Calculated properties

Compound; Case; Functional; Remark; Result
α-cristobalite SiO2(101) with 4.9 single silanols per nm²; "Hf atom (in H5HfO3Si; bonded to 3 O, and to 2 O of the surface) of the adsorbed product of the step Hf-O-H* + SiH3(NiPr2) → Hf-O-SiH3* + HNiPr2 (earlier: HfCl4 binds at O-H and loses Cl as HCl, then H2O replaces the grafted group's Cl with OH, releasing HCl (three times)), coverage 0.61 per nm²"; r²SCAN ΔSCF on r²SCAN+rVV10 geometries; "not checked against measurements; the product may have lower forms; less sure for a transition metal in a compound"; "core-level Hf 4f7/2 binding-energy shift (relative to Hf bonded to 4 Cl in gaseous HfCl4) -1.49 eV; initial-state part of the Hf 4f7/2 shift (relative to Hf bonded to 4 Cl in gaseous HfCl4) -1.26 eV; final-state (screening) part of the Hf 4f7/2 shift (relative to Hf bonded to 4 Cl in gaseous HfCl4) -0.23 eV"
amorphous HfO2 with 6.7 OH per nm²; "surface Hf atom (bonded to 6 O, and to Cl of the adsorbate; 1.3 Å below the adsorbate-free surface's top heavy atom) beside reacted Si(nPr)Cl3 (split into C3H7Cl2Si (on O) and Cl (on Hf)), coverage 0.84 per nm²"; r²SCAN ΔSCF on r²SCAN+rVV10 geometries; "its lab check passed, but had no case like this; one small patch, and a learned potential made the glass; other products may be lower; less sure for a transition metal in a compound"; "core-level Hf 4f7/2 binding-energy shift (relative to the substrate's own line) 0.93 eV; initial-state part of the Hf 4f7/2 shift (relative to the substrate's own line) 0.76 eV; final-state (screening) part of the Hf 4f7/2 shift (relative to the substrate's own line) 0.17 eV"